Crystal  Symmetry  Theory  Calculated difference between the lowest direct gap and the fundamental band gap in mBJ [eV]
Ga7As5Se2I2  Imm2, No. 44  mBJ  0.00
CaSnI4  Pmma, No. 51  mBJ  0.08
Cs2Sn2O3  R-3m, No. 166  mBJ  0.00
LiMnAs  R-3m, No. 166  mBJ  0.60